Within HSE, ordered Mg0.8Zn0.2Rh (110) (#123) (t_film = 4.3 Å) is found to have a calculated E_g of 0.0 eV.
Within r²SCAN, AgZn2GaO4 (#121) is found to have a calculated E_g (direct) of 0.730 eV.